According to r²SCAN+rVV10 with HSE06 band edges, Mo$_2$B(211)/cubic SrZrO$_3$(100) (remark: this method failed a lab check: a barrier's change between two metals on one substrate) has an n-type barrier height of 1.47 eV and a p-type barrier height of 3.37 eV.

According to r²SCAN+rVV10 with HSE06 band edges, monolayer WSi2N4 on Y(0001) (remark: the sheet didn't stay whole; this method failed a lab check: a barrier's change between two contacts, against spectra) has an n-type barrier height of 1.098 eV and a p-type barrier height of 1.596 eV.

At the HSE level, MoSi$_2$(110)/Si(001) interface with In substituted for Si (impurity sheet density 1.12×10¹⁴ cm⁻²) (remark: an idealized interface; the same calculation in r2SCAN failed its lab check) shows a Schottky barrier height for electrons of 0.85 eV and a p-type SBH of 0.30 eV.

According to r²SCAN+rVV10 with HSE06 band edges, Sr$_2$Ru$_3$O$_{10}$(100)/AlWO$_4$(20$\bar{1}$) (remark: this method failed a lab check: a barrier's change between two metals on one substrate) has an n-type barrier height of 0.32 eV and a p-type barrier height of 2.01 eV.

According to r²SCAN+rVV10 with HSE06 band edges, Pm-3m ErMg(100) on Pmn21 AgCu2PS4(010) (remark: this method failed a lab check: a barrier's change between two metals on one substrate; 4f levels left out) has an n-type barrier height of 1.80 eV and a p-type barrier height of 0.70 eV.

According to r²SCAN+rVV10 with HSE06 band edges, I4/mmm Y2BiO2(103) on P-3m1 CaCd2As2(0001) (remark: this method failed a lab check: a barrier's change between two metals on one substrate) has an n-type barrier height of 0.46 eV and a p-type barrier height of 0.45 eV.

According to HSE06+SOC, the interface of GaAs with GaAs$_{0.875}$Sb$_{0.125}$, coherently strained to (001)-oriented GaAs$_{0.625}$Sb$_{0.375}$ has a conduction band discontinuity ΔE$_c$ (positive if higher in the second layer) of -0.030 eV, a valence band discontinuity ΔE$_v$ (positive if higher in the first layer) of -0.092 eV, a calculated energy gap of the first layer of 0.856 eV and a calculated energy gap of the second layer of 0.734 eV.

At the r²SCAN+rVV10 level, cubic ZnS(110) covered by TiO$_2$(100) [P4$_2$/mnm] shows a work of interfacial separation of 0.35 J/m2, a shortest distance across the interface of 2.06 Å and an interfacial dipole of -0.36 eV.

At the r²SCAN with HSE06 band edges level, the interface between Nb$_3$Se$_4$ and Si(110) (remark: this method failed its lab check) shows an n-type barrier height of 0.07 eV and a p-type barrier height of 1.05 eV.

According to r²SCAN+rVV10, ZnTe(110) covered by CaB$_2$O$_4$(001) has a work of interfacial separation of 0.34 J/m2, a shortest distance across the interface of 2.01 Å and an interfacial dipole of -1.18 eV.

At the r²SCAN+rVV10 level, monolayer SnO on Pt(110) (remark: the sheet didn't stay whole) shows an energy per unit area to separate the interface into unrelaxed slabs of 3.010 J/m2, an interlayer spacing at the contact of 1.94 Å, a WF of the contact of 5.494 eV and a shift of the vacuum level caused by the 2D overlayer of -0.827 eV.

At the r²SCAN level, YPt2 on AlN(000-1) shows an areal energy density of the interface of 1.67 J/m2.

At the r²SCAN+rVV10 level, Te(10$\bar{1}$0) covered by PtCoO$_2$(01$\bar{1}$2) (remark: this method failed a lab check: work of separation) shows a work of interfacial separation of 0.92 J/m2.

According to r²SCAN, the interface between TiNi and β-Ga$_2$O$_3$(010) has an areal energy density of the interface of -2.17 J/m2.

At the r²SCAN with HSE06 band edges level, the interface between Co and BP(001) (remark: this method failed a lab check: a barrier's change between two contacts on one III–V crystal; this method failed a lab check: a barrier's change between two nitrides or other such compounds on Si or Ge) shows an n-type barrier height of 1.16 eV and a p-type barrier height of 0.79 eV.

At the r²SCAN+rVV10 with HSE06 band edges level, the Ag(111)/Si$_2$N$_2$O(110) (sinoite structure) interface shows an n-type barrier height of 4.24 eV.

According to r²SCAN, the interface between RhIn and Si(111) has an areal energy density of the interface of -0.08 J/m2.

According to r²SCAN with HSE06 band edges, the interface between Rh$_2$Ge and BeTe(001) (remark: this method failed a lab check: a barrier's change between two contacts on one III–V crystal; this method failed a lab check: a barrier's change between two nitrides or other such compounds on Si or Ge) has an n-type barrier height of 2.03 eV and a p-type barrier height of 0.38 eV.

At the r²SCAN+rVV10 level, the Cu(111)/B-terminated ReB$_2$(0001) (rhenium diboride structure) interface shows a work of separation (WoS) of 2.77 J/m2, a W$_{adh}$ (upper limit 2 × metal surface energy) of 2.77 J/m2, a contact angle (CA) of 60 deg and a metal–substrate distance of 1.77 Å.

At the r²SCAN+rVV10 with HSE06 band edges level, Fm-3m LaH2(111) on P-3c1 Mg4Nb2O9(0001) (remark: this method failed a lab check: a barrier's change between two metals on one substrate) shows an n-type barrier height of 1.58 eV and a p-type barrier height of 3.67 eV.

According to r²SCAN+rVV10, I-4 ZnGa2Se4(001) on Fm-3m YN(100) has a work of interfacial separation of 1.54 J/m2, a shortest distance across the interface of 1.93 Å and an interfacial dipole of 1.52 eV.

At the HSE06+SOC level, GaAs0.0625Sb0.9375/Al0.3125Ga0.6875Sb on GaSb(110) shows a conduction band discontinuity ΔE$_c$ (positive if higher in the second layer) of 0.389 eV, a valence band discontinuity ΔE$_v$ (positive if higher in the first layer) of 0.112 eV, a calculated energy gap of the first layer of 0.481 eV and a calculated energy gap of the second layer of 0.983 eV.

At the HSE level, a CdZnTe$_2$(100) [zincblende (110)]/GaSb(110) heterostructure (remark: not checked against measurements) shows a valence band discontinuity ΔE$_v$ (positive if higher in the film) of -0.72 eV and a conduction band discontinuity ΔE$_c$ (positive if higher in the film) of 0.17 eV.

At the r²SCAN+rVV10 level, Nb$_2$B$_3$(010) covered by MgCu$_2$(110) shows a work of interfacial separation of 4.00 J/m2, a shortest distance across the interface of 2.26 Å and a ΔΦ (film relative to the substrate) of -0.02 eV.

At the r²SCAN+rVV10 level, P42/mnm IrO2(100) on Pna21 ZnSiN2(010) shows a shortest distance across the interface of 1.47 Å and an interfacial dipole of 0.87 eV.

According to r²SCAN+rVV10, ScAl$_3$(100) covered by MnPt(001) has a work of interfacial separation of 5.39 J/m2, a shortest distance across the interface of 2.55 Å and a ΔΦ (film relative to the substrate) of 0.78 eV.

According to r²SCAN+rVV10, In(101) on LaPO4(010) (monazite structure) (remark: this method failed a lab check: a work of adhesion's change between two substrates) has a work of separation (WoS) of 0.39 J/m2, a W$_{adh}$ (upper limit 2 × metal surface energy) of 0.39 J/m2 and a contact angle (CA) of 104 deg.

At the r²SCAN+rVV10 with HSE06 band edges level, a RbO(001)/InGaAs$_2$(100) [zincblende (110)] heterostructure shows a valence band discontinuity ΔE$_v$ (positive if higher in the film) of 0.09 eV and a conduction band discontinuity ΔE$_c$ (positive if higher in the film) of 3.03 eV.

According to r²SCAN+rVV10, I-42d AgGaTe2(110) on F-43m InAs(110) (remark: not checked against measurements) has a valence band discontinuity ΔE$_v$ (positive if higher in the film) of 0.18 eV and a conduction band discontinuity ΔE$_c$ (positive if higher in the film) of 0.77 eV.

At the r²SCAN+rVV10 level, the Cu(001)/MgSiN$_2$(100) (β-NaFeO2 structure) interface shows a metal–substrate distance of 1.88 Å.

According to r²SCAN+rVV10 with HSE06 band edges, R-3m CdCN2(11-20) on P-3m1 HfS2(0001) has a valence band discontinuity ΔE$_v$ (positive if higher in the film) of 1.11 eV and a conduction band discontinuity ΔE$_c$ (positive if higher in the film) of 2.86 eV.

According to r²SCAN+rVV10 with HSE06 band edges, the CuZn(110)/SrO(001) (rock salt structure) interface has an n-type barrier height of 2.74 eV.